Compound  Case  Method  Remark  Cl 2p3/2 BE (vs. EF, one-point calibration to experiment) [eV]
distorted cubic TaN(100) without adsorbates  Cl atom (in Cl2Ga; bonded to Ga, and to Ta of the surface; one of 2 alike) of reacted GaCl3 (split into Cl2Ga (on Ta) and Cl (on Ta)), coverage 0.65 per nm²  RPBE ΔSCF on r²SCAN+rVV10 geometries  its lab check passed, but had no case like this; the thin slab distorts; the surface is metastable, as it has a lower form; the slab is probably too thin, so it may be 0.4 eV off; other products may be lower  199.01